First-principles data

wurtzite AlN in P63mc, Tc on Al's site, charge -1, spin 5/2, about C3v symmetry, nucleus: N with 3 Al at 1.83 to 1.84 Å and 1 Tc at 2.15 Å, 2.15 Å from the atom with the most spin, mean of 3 alike | PBEsol on HSE06 geometries | isotropic ¹⁴N hfcc 1.62 MHz | ¹⁴N anisotropic hyperfine constant b (A∥ = a + 2b) -0.15 MHz | e²Qq/h (¹⁴N) 0.45 MHz | integrated spin magnetization in the atom's Voronoi volume 0.211 electrons